Computed values

compound & symmetry & theory & remark & energy of mixing from SrCl2 and SrBr2 in the Fm-3m structure [meV/atom] \\
\hline
SrBrCl & F-43m & DFT-LDA & doubtful: it includes the strain energy of another functional's geometry & 18.64 \\